[r2SCAN meta-GGA] CrB-type vanadium monoboride, (001) surface plane, VB termination above VB: electron work function = 3.99 eV